Calculated properties

compound; space group; case; theory; maximum atomic displacement in the host lattice [angstrom]
Si-II; -; neutral interstitial N (N_{i}), supercell of 32 atoms; GGA-PBEsol; 0.421
MoCoNi3Si7; R3m; neutral Co interstitial, 36-atom cell; r²SCAN; 2.395
simple cubic Ge; -; neutral interstitial B (B_{i}), supercell of 32 atoms; GGA-PBEsol; 0.075
CdO; F-43m; neutral Li interstitial, 32-atom cell; GGA-PBEsol; 0.199
monoclinic Al2Sc2YN5; C2/m; neutral interstitial H (H_{i}), supercell of 30 atoms; GGA-PBE; 0.172
NbS2Cl2; C2/m; neutral S vacancy (site 1 of 2), 30-atom cell; PBE+D3(BJ); 1.086
monoclinic GeSi2N4; Cc; neutral interstitial Li (Li_{i}), supercell of 28 atoms; GGA-PBEsol; 0.226
SrAl4; I4/mmm; neutral N interstitial, 25-atom cell; r²SCAN; 0.321
trigonal AlGaNAs; P3m1; neutral interstitial As (As_{i}), supercell of 36 atoms; GGA-PBEsol; 1.420
cubic Mg4NaRb3F12; Im-3m; neutral interstitial H (H_{i}), supercell of 40 atoms; GGA-PBE; 0.725
rock-salt ScN; -; neutral interstitial O (O_{i}), supercell of 32 atoms; GGA-PBE; 0.375
Al3BN4; Cmc21; neutral Cu interstitial, 32-atom cell; r²SCAN; 0.829
Mg2Sc; P63/mmc; neutral Ar interstitial, 24-atom cell; r²SCAN; 0.365
orthorhombic Al8MoTi3; Imm2; neutral interstitial B (B_{i}), supercell of 24 atoms; GGA-PBEsol; 0.174
2H-MoSe2; P63/mmc; neutral H interstitial, 24-atom cell; rev-vdW-DF2; 0.050
monoclinic LuYSi2O7; C2; neutral interstitial O (O_{i}), supercell of 33 atoms; GGA-PBEsol; 0.966